DFT results

Crystal  Symmetry  Functional  Result
Zn$_2$Au$_6$Pd  C2/m, monoclinic  r²SCAN  lightness in the CIE L*a*b* color space 86; redness (a*) 2; CIE b* 16; colour coordinate C* (CIELAB) 16
Rb$_2$GeCl$_4$F$_2$  C2/m, monoclinic  HSE06  calculated E$_{gap}$ 4.51 eV